1. lithium dysprosium telluride LiDyTe2 (P-3m1, no. 164): r2SCAN+rVV10 V/N 28.1 A^3/atom
2. intermetallic Cu3Zn2 (Fdd2, no. 43): r²SCAN V/N 12.3 A^3/atom
3. C17H11NdO11 (P-1): r2SCAN+rVV10 V/N 9.8 A^3/atom
4. thallium dysprosium yttrium sulfide Tl4Dy3YS8 (R-3m, no. 166): r2SCAN+rVV10 V/N 25.7 A^3/atom
5. intermetallic Y3Zn3Ga8 (Immm, no. 71): r²SCAN V/N 18.2 A^3/atom
6. lithium manganese palladium oxide Li4MnPdO6 (C2, no. 5): r2SCAN+U V/N 8.6 A^3/atom
7. intermetallic Ti4CrCo3 (P4/mmm, no. 123): r²SCAN V/N 13.6 A^3/atom
8. intermetallic Sc2Ag (Cmcm, no. 63): r²SCAN V/N 21.5 A^3/atom
9. full-Heusler HfCo2Si: r²SCAN V/N 13.0 A^3/atom
10. TeSe (Cmcm, no. 63): r2SCAN+rVV10 V/N 26.8 A^3/atom
11. AgCrTeF2 (P4/mmm): r²SCAN V/N 18.0 A^3/atom
12. thallium scandium tin chloride TlScSn2Cl8 (P-1, no. 2): r2SCAN+rVV10 V/N 27.0 A^3/atom
13. intermetallic Pd5Ag4 (I4/mmm, no. 139): r²SCAN V/N 15.9 A^3/atom
14. BiLi2SbTe4 (P2/m, no. 10): r2SCAN+rVV10 V/N 28.7 A^3/atom
15. intermetallic LaPd2Al5 (Immm, no. 71): r²SCAN V/N 18.6 A^3/atom
16. Ba4SbPCl2 (P2/m, no. 10): r2SCAN+rVV10 V/N 37.0 A^3/atom